First-principles data

MoCo₂Si₃ in P4̄m2, No. 115
functional: r²SCAN
density of states within about 0.2 eV of the Fermi level: 0.034 states/eV per atom

L11 CuPt
functional: MS1
density of states within about 0.2 eV of the Fermi level: 0.429 states/eV per atom
mean Fermi velocity: 7.349 10⁵ m/s

La₅C in R3̄m, No. 166
functional: rVV10
density of states within about 0.2 eV of the Fermi level: 1.267 states/eV per atom

PbHfSe₃Te in P3m1, No. 156, +1.6% biaxial strain in the (0001) plane
functional: rVV10
density of states within about 0.2 eV of the Fermi level: 0.316 states/eV per atom
energy relative to the unstrained cell: 3.685 meV/atom
mean in-plane stress, positive in tension: 1.283 GPa

CdScAu2Si2 in P-6m2
functional: DFT-LDA
density of states within about 0.2 eV of the Fermi level: 0.312 states/eV per atom

Cu₄AgNb in F4̄3m, No. 216
functional: optB88-vdW
density of states within about 0.2 eV of the Fermi level: 0.546 states/eV per atom

Pt₅W in P6̄2m, No. 189, +1% uniaxial strain along [1-100]
functional: r²SCAN
density of states within about 0.2 eV of the Fermi level: 1.030 states/eV per atom
energy relative to the unstrained cell: 1.196 meV/atom
uniaxial stress, positive in tension: 2.566 GPa

CuAgLaSr in F4̄3m, No. 216
functional: DFT-LDA
density of states within about 0.2 eV of the Fermi level: 0.718 states/eV per atom
mean Fermi velocity: 4.248 10⁵ m/s

PdPtRhHf in Pmmm, No. 47
functional: rSCAN
density of states within about 0.2 eV of the Fermi level: 0.735 states/eV per atom
mean Fermi velocity: 3.424 10⁵ m/s

Sc3AlO in Cmmm
functional: GGA-PBEsol
density of states within about 0.2 eV of the Fermi level: 0.536 states/eV per atom
shear modulus (Hill average): 67.64 GPa
Young's modulus (Hill average): 166.4 GPa
Poisson's ratio (Hill average): 0.230
longitudinal speed of sound in a polycrystal: 7.352 km/s
transverse speed of sound in a polycrystal: 4.354 km/s

TaMo5 in P2/m, +1% uniaxial strain along [100]
functional: GGA-PBEsol
remark: doubtful: it relaxed to a cell whose proportions differ from the given one's by over 8%
density of states within about 0.2 eV of the Fermi level: 0.503 states/eV per atom
energy relative to the unstrained cell: 1.466 meV/atom
uniaxial stress, positive in tension: 2.845 GPa

WAlS4 in Cmmm
functional: r²SCAN
density of states within about 0.2 eV of the Fermi level: 0.569 states/eV per atom

Ti2ZnN in P63/mmc
functional: WC
density of states within about 0.2 eV of the Fermi level: 0.550 states/eV per atom

Ir₂TaSc in Cmmm, No. 65
functional: HSE
density of states within about 0.2 eV of the Fermi level: 0.518 states/eV per atom
mean Fermi velocity: 5.250 10⁵ m/s

SnP in I4mm
functional: HSE
density of states within about 0.2 eV of the Fermi level: 0.214 states/eV per atom
mean Fermi velocity: 15.59 10⁵ m/s

Ta4Ti3 in P6/mmm
functional: r²SCAN
density of states within about 0.2 eV of the Fermi level: 1.571 states/eV per atom

CrB-type NiB
functional: HSE12
density of states within about 0.2 eV of the Fermi level: 0.158 states/eV per atom
mean Fermi velocity: 8.586 10⁵ m/s

HfWSi₂ in P2₁/m, No. 11
functional: r²SCAN
density of states within about 0.2 eV of the Fermi level: 0.279 states/eV per atom

SnCSi in Imm2, No. 44
functional: OFR2
density of states within about 0.2 eV of the Fermi level: 0.205 states/eV per atom

TaV5 in Cmmm, on the lattice of TaW5
functional: optB88-vdW
density of states within about 0.2 eV of the Fermi level: 2.005 states/eV per atom

InSbS in P21/m, on the lattice of InAsS
functional: GGA-PBEsol
density of states within about 0.2 eV of the Fermi level: 0.270 states/eV per atom

PtIrGe in F4̄3m, No. 216
functional: DFT-LDA
density of states within about 0.2 eV of the Fermi level: 0.316 states/eV per atom
mean Fermi velocity: 9.664 10⁵ m/s

AlCuPt₂ in P4/mmm, No. 123
functional: HISS
density of states within about 0.2 eV of the Fermi level: 0.161 states/eV per atom
mean Fermi velocity: 8.751 10⁵ m/s

Hf2Co in I4/mcm
functional: r²SCAN
density of states within about 0.2 eV of the Fermi level: 0.939 states/eV per atom
Drude plasma energy (mean over directions): 3.397 eV
Drude plasma energy (in the basal plane): 3.522 eV
Drude plasma energy (along c): 3.132 eV
resistivity times mean free path, ρλ (mean over directions): 12.93 10⁻¹⁶ Ω m²
resistivity times mean free path, ρλ (in the basal plane): 11.92 10⁻¹⁶ Ω m²

Ti3Mo in P4/nmm
functional: HSE
remark: doubtful
density of states within about 0.2 eV of the Fermi level: 1.191 states/eV per atom

PdY₂Ge in Amm2, No. 38
functional: WC
density of states within about 0.2 eV of the Fermi level: 0.536 states/eV per atom
mean Fermi velocity: 3.300 10⁵ m/s

AuPtCa₂P₂ in P6̄m2, No. 187, +1.5% biaxial strain in the (001) plane
functional: PBEsol+SOC
density of states within about 0.2 eV of the Fermi level: 0.288 states/eV per atom

AlCuPtIr in Pmmm, No. 47
functional: AM05
density of states within about 0.2 eV of the Fermi level: 0.413 states/eV per atom
mean Fermi velocity: 4.124 10⁵ m/s

HfSiCSn in P3m1, No. 156, on the lattice of GeSiCSn
functional: HISS
density of states within about 0.2 eV of the Fermi level: 0.111 states/eV per atom

Rh in Im-3m
functional: r2SCAN-L
density of states within about 0.2 eV of the Fermi level: 1.833 states/eV per atom
mean Fermi velocity: 3.699 10⁵ m/s
spin polarisation near the Fermi level: -38.53 %
largest spin moment on one atom: 0.608 μB
energy relative to the fcc structure: 320.8 meV/atom

Sr₃Si₅ in P6̄2m, No. 189
functional: WC
density of states within about 0.2 eV of the Fermi level: 0.383 states/eV per atom

Ta4WC2N3 in P3m1
functional: GGA-PBEsol
density of states within about 0.2 eV of the Fermi level: 0.272 states/eV per atom
shear modulus (Hill average): 236.0 GPa
Young's modulus (Hill average): 579.6 GPa
elastic constant C11: 640.4 GPa
elastic constant C12: 228.6 GPa
elastic constant C13: 150.0 GPa